Calculations on Zr2VAl3 in R-3m with r2SCAN yield a compression modulus of 119 GPa.
With r2SCAN, we obtain for MgAl2S4 in Fd-3m a compression modulus of 87 GPa.
Calculations on spinel CdY2S4 in No. 227 with r²SCAN+rVV10 yield a compression modulus of 70 GPa.
With r2SCAN, we obtain for Tb2Ir3Ga in R-3m a compression modulus of 177 GPa.
With r²SCAN+rVV10, we obtain for ZnMg4O5 in No. 87 a compression modulus of 175 GPa.
With r2SCAN, we obtain for Mo2RuB2 in Pnnm a compression modulus of 319 GPa.
With r2SCAN, we obtain for NdNi2Ge2 in I4/mmm a compression modulus of 122 GPa.
Calculations on Ti6NbRh5 in Immm with r2SCAN yield a compression modulus of 196 GPa.
Calculations on GeSi3 in No. 115 with r²SCAN+rVV10 yield a compression modulus of 93 GPa.
Calculations on Zn(NO3)2·2H2O in No. 14 with r²SCAN+D4 yield a compression modulus of 28 GPa.
With r2SCAN, we obtain for LaScGe in I4/mmm a compression modulus of 65 GPa.
With r2SCAN, we obtain for Al6Ga2Fe in No. 189 a compression modulus of 90 GPa.